Simulation summary

1. orthorhombic intermetallic Ta₂W (Cmcm), (001) surface plane, 9.2 Å thick film: r2SCAN+SOC work function 4.93 eV
2. intermetallic La₂Ir, (10-10)-oriented film, about 11 Å thick, with cerium in place of the outermost lanthanum: GGA-PBEsol work function 2.74 eV
3. tetragonal intermetallic Pt₂Ag₃ (P4₂/m), (110) surface plane, 8.9 Å thick film: GGA-PBEsol work function 4.83 eV
4. tetragonal ordered Hf₀.₆Zr₀.₄C (I4/mmm), (110) surface plane, 4.6 Å thick film: r²SCAN work function 3.00 eV
5. tetragonal intermetallic Y₂Pd₂In (P4/mbm), (100) surface plane, 3.8 Å thick film: GGA-PBEsol work function 3.19 eV
6. tetragonal intermetallic Ag₂CuAl (P4mm), (110) surface plane, 8.5 Å thick film: GGA-PBEsol work function 4.53 eV
7. tetragonal intermetallic ScZrTiAl (P4/nmm), (100) surface plane, 8.3 Å thick film: r2SCAN+SOC work function 3.52 eV
8. tetragonal intermetallic RuRh₂Ga₃ (P4/mmm), (101) surface plane, 8.5 Å thick film: HSE work function 4.22 eV
9. orthorhombic intermetallic TiMo₆ (Fmmm), (001) surface plane, 15.4 Å thick film: r²SCAN work function 4.56 eV
10. monoclinic technetium chloride (TcCl₃) (C2/m), 2D form, 1 monolayer: rVV10 work function 5.54 eV
11. orthorhombic intermetallic NbW₂Mo₃ (Cmmm), (010) surface plane, 9.5 Å thick film: r2SCAN+D3(BJ)-ATM work function 3.89 eV
12. RuAs3 (P-1), (001) surface, 19.3 Å film: N12-SX work function 4.66 eV
13. BaCu2Sb2 (P4/nmm), (100) surface, 6.9 Å film: HSE work function 4.01 eV
14. NbO, (110) film, about 10 Å thick, with W for the outermost Nb: vdW-DF2 work function 4.11 eV
15. monoclinic tantalum tungsten carbide (Ta₆WC₇) (C2/m), (100) surface plane, 9.8 Å thick film: r²SCAN work function 3.75 eV
16. tetragonal intermetallic NiAu₄Ag (P4/mmm), (101) surface plane, 11.1 Å thick film: GGA-PBEsol work function 5.07 eV